Q: What does transition-state theory on rev-vdW-DF2//r2SCAN+rVV10 (no better than guessing on published processes) give for the initial uptake of MoOCl4 with no inhibitor on (100) face of Cu2O with 5.6 bridging OH groups per square nanometer, as a model of natively oxidized copper, against amorphous SiO2 with 4.1 OH groups per square nanometer (gas-phase precursor at a pressure of 10 Pa) (remark: this method missed its lab check on sticking probabilities; first steps on ideal surfaces, not a film's selectivity; one patch of a glass that a learned potential made; the slab has a lower form; this approach missed its lab check on selectivity; uptake on oxidised Cu may be too high)?
A: The log10 of the uptake rate on oxidised Cu over that on SiO2 (250 °C) is 2.3, the log10 of the uptake rate on oxidised Cu over that on SiO2 (400 °C) is 2.9 and the log10 of the uptake rate on oxidised Cu over that on SiO2 (550 °C) is 3.2.